Calculated properties

Q: What does PBEsol give for trigonal Cd2HgZn3Se6 (space group P3m1, trigonal) (lattice fixed to that of Cd2HgZn3S6) (remark: without LO-TO splitting)?
A: The highest phonon wavenumber at q = 0 (without LO–TO splitting) is 279 cm⁻¹.

Task: estimate the r2SCAN+D3(BJ) result for monoclinic aluminium sulfide (space group C2/m, monoclinic) (-2% equibiaxial strain in (001)) (remark: without LO-TO splitting).
Answer: highest phonon wavenumber at q = 0 (without LO–TO splitting) 566 cm⁻¹

Task: estimate the PET-OMat-S (machine-learned potential) result for CdInAlSe4 (space group I-4) (remark: without LO-TO splitting).
Answer: highest phonon wavenumber at q = 0 (without LO–TO splitting) 351 cm⁻¹

Task: estimate the r2SCAN result for ilmenite-type MgMnO3 (remark: not the ground state; without LO-TO splitting).
Answer: highest phonon wavenumber at q = 0 (without LO–TO splitting) 697 cm⁻¹